Na$_2$PdTe$_2$ (sodium palladium telluride) [#71]
functional: HSE06
calculated band gap: 0.3 eV

Ba$_2$OS [#166]
functional: HSE06
calculated band gap: 3.0 eV

K$_2$NiH$_4$ (potassium nickel hydride) [#139]
functional: HSE06
calculated band gap: 3.1 eV

K2Tl3I7 [P2/m]
functional: r²SCAN+rVV10
calculated band gap: 1.2 eV

Sc$_2$MnIr$_5$B$_2$ (scandium manganese iridium boride) [#127]
functional: PBE
calculated band gap: 0.0 eV

KSb (potassium antimonide) [#14]
functional: HSE06
calculated band gap: 1.2 eV
lab value: band gap 0.9 eV

PtIrSbTe$_2$ [#33]
functional: r²SCAN+rVV10
calculated band gap: 0.0 eV

BiInBr4 [I41/a]
functional: HSE06
calculated band gap: 2.4 eV

SrAgAs (strontium silver arsenide) [#194]
functional: HSEsol
calculated band gap: 0.4 eV

HgXe [#221]
functional: HSE06
calculated band gap: 3.9 eV

Li$_2$GdPt$_2$As$_2$ (lithium gadolinium platinum arsenide) [#166]
functional: r2SCAN
calculated band gap: 0.0 eV

Ag$_3$F$_8$ (silver fluoride) [#14]
functional: HSE06
calculated band gap: 2.5 eV